Simulation summary

optB86b-vdW predicts that a stack of α-In2Se3-type In2S3 (fourfold side up), α-In2Se3-type In2S3 (fourfold side down) and α-In2Se3-type In2S3 (fourfold side up) (bottom to top) in AcBbA BcCaB CbAaC stacking (sites lettered from the bottom, anions in capitals) (remark: not checked against measurements) has an a (fixed at the monolayer value) of 3.882 angstrom, a per-interface interlayer cohesive energy of 19.42 meV/Å^2, an electrostatic potential difference (vacuum above minus vacuum below) of 1469.5 mV and an out-of-plane 2D polarisation (positive upwards) of 13.011 pC/m. DFT (r2SCAN) gives an O atom (bonded to 1 Ga and 2 Zn; 3.91 Å from the defect) at interstitial H (charge -1; as a hydroxyl; nearest metals Zn at 2.3 Å, Zn at 2.4 Å, Ga at 2.5 Å, Zn at 2.5 Å and Zn at 2.6 Å) in gallium zinc oxide (amorphous, 1 Ga per 5 Zn) (remark: such values missed their lab check; a learned potential made the glass; it may ionize in a larger cell; metals trap two of the electrons, and in HSE06 such forms are almost never as stable as charge +1; includes a lasting rearrangement of the glass) a ¹⁷O C_Q of 5.03 MHz and a η (EFG) of 0.63. PBEsol on rescaled r²SCAN geometries gives a suspended (0001)-oriented film, 1.49 nm in thickness, of ruthenium (Ru) (space group P6<sub>3</sub>/mmc, #194) (7 ML thick) an electronic density of states at the Fermi energy, N(E<sub>F</sub>) of 1.05 states/(eV atom). DFT (r2SCAN) gives interstitial H in amorphous InGaZnO4 of low density (5.53 g/cm³) (charge -1, with H bonded to In at 1.81 Å, In at 2.06 Å, and 2.66 Å from the nearest O) (remark: a learned potential made the glass; this method's wavenumbers just missed their lab check) a harmonic ν<sub>max</sub> of H of 1507 cm-1 and a net atomic charge of H from Bader analysis of -0.44 e. r²SCAN-D4//ωB97X-D3(BJ) predicts that the dissociative attachment process e + IrOI<sub>2</sub> → I⁻ + IrOI in the gas phase (remark: not checked against measurements; a ground state's spin is unsure) has a thermochemical threshold E<sub>th</sub>(0 K) of -0.48 eV. rev-vdW-DF2 gives PtSi(011) (Si termination, axes b < a < c) with an OH adlayer (lateral cell area: 1.58 nm²) (remark: not checked against measurements; the surface itself rearranges; lies above a mixture of thinner and denser layers in rev-vdW-DF2) an average formation energy per adsorbate with respect to H<sub>2</sub>O and H<sub>2</sub> gases, 7.6 adsorbates/nm² of -1.14 eV and an average formation energy per adsorbate with respect to H<sub>2</sub>O and H<sub>2</sub> gases, 10.1 adsorbates/nm² of -0.97 eV. optB88-vdW//r²SCAN+rVV10 gives the reaction N-H* + Si2Cl6 → N-Si(SiCl3)Cl2* + HCl on amorphous Si3N4 with 4.3 NH2 and 4.3 NH per nm² (1.16 nm² cell) (remark: r2SCAN+rVV10 missed its lab check on barriers; includes a surface proton's move; its edge-sharing tetrahedra may be unusually reactive; one patch of a glass that a learned potential made; the slab has a lower form) an activation barrier from the adsorbed state of 0.74 eV. DFT-PBEsol predicts that a single Ir adatom on two layers of pseudomorphic Pt on Ir(111) (remark: the same calculation in r2SCAN+rVV10 missed its lab check on metal adatoms; functionals disagree on its spin; the added element's arrangement is assumed) has an energy of adsorption from the free atom (negative for stable adsorption) of -5.068 eV. HSE06 on r²SCAN geometries gives an In atom (neighbours O at 2.07, 2.16, 2.17, 2.26 and 2.26 Å; nearest metal Ga at 2.91 Å; 3.69 Å from the defect) at an O vacancy holding one H (charge 0; as H on metal; the missing O was bonded to 1 In and 2 Zn; nearest metals Zn at 1.8 Å, Zn at 2.2 Å, Zn at 2.8 Å, In at 3.0 Å and Zn at 3.3 Å) in amorphous phase of In-Ga-Zn-O with 1:1:2 cation stoichiometry (remark: not checked against measurements; a learned potential made the glass; it may ionize in a larger cell; this method's Ga and In couplings were 30 to 70% too small in two measured radicals; the isotropic part lacks core polarization; this form is never the stable one in HSE06) a ¹¹⁵In isotropic hyperfine coupling constant of 1060 MHz, a ¹¹⁵In hyperfine coupling tensor principal component (smallest in magnitude) of 1023 MHz, an intermediate-magnitude principal value of the ¹¹⁵In hyperfine tensor of 1024 MHz and a largest-magnitude principal value of the ¹¹⁵In hyperfine tensor of 1132 MHz. transition-state theory on rev-vdW-DF2//r²SCAN+rVV10 (no better than guessing on published processes) gives the initial uptake of tricarbonyl(trimethylenemethane)ruthenium after the inhibitor butylamine (100 Pa; a full layer wherever it stays) on bare Ru(0001) versus methylated amorphous SiO<sub>2</sub> (a model of SiOCH), with 2.8 Si-CH<sub>3</sub> and 1.4 OH per nm² (precursor partial pressure 10 Pa) (remark: this method missed its lab check on sticking probabilities; first steps on ideal surfaces, not a film's selectivity; one patch of a glass that a learned potential made; the limits are for a further step that takes 1 s or no time; the slab may have a lower form; this approach missed its lab check on selectivity; uptake on Ru(0001) is rough; uptake on SiOCH may be too low) a lower bound on the uptake rate on Ru(0001) relative to that on SiOCH at 250 °C, as log10 of 5.1, a lower bound on the uptake rate on Ru(0001) relative to that on SiOCH at 350 °C, as log10 of 4.2, an upper bound for the uptake rate on Ru(0001) relative to that on SiOCH, as log10, at 250 °C of 7.5 and an upper bound for the uptake rate on Ru(0001) relative to that on SiOCH, as log10, at 350 °C of 8.3. LDA on r²SCAN+rVV10 geometries gives a free-standing (112) film of 8 cation layers cut from tetragonal (P42/nmc) HfO2 (indexed on a 3.6 × 3.6 × 5.2 Å cell, with 5 H2O taken up on each face per 36 Å² cell) (remark: not checked against measurements; the film left that phase as it relaxed, and what it became depends on the search) a slab energy in excess of the bulk crystal and free H<sub>2</sub>O at 0 K, divided by the total area of both surfaces of -1.865 J/m^2 and an energy with respect to the bulk monoclinic (P21/c) phase and isolated H<sub>2</sub>O at 0 K of -414.6 meV per cation. r²SCAN+rVV10 gives rutile-type TiO<sub>2</sub> (epitaxial (101) film with 25% of the coherent strain on SnO<sub>2</sub>, space group P1) (remark: not checked against measurements; its symmetry isn't settled) a deformation energy vs. the unstressed lattice of 9.1 meV per formula unit, a mean in-plane stress (positive for tension) of 3.9 GPa, an in-plane lattice-mismatch strain via basal parameter a (negative if compressive) of 0.89 % and an in-plane strain ε<sub>∥</sub> applied via c (> 0 for tension) of 2.12 %.